Calculated properties

Task: estimate the r2SCAN + T-matrix and Boltzmann transport result for a Ce_In center in indium gallium zinc oxide [R3m, no. 160] (ordered model, charge +1, no free-carrier scattering, 1e20 defects/cm³, averaged over directions) (remark: this method missed its lab check on dopants that give free carriers; the defect's scattering is probably a little low; the real, disordered material conducts heat much less well).
Answer: κ_lat at room temperature with the defect modeled as a pure force-constant perturbation 22.7 W/mK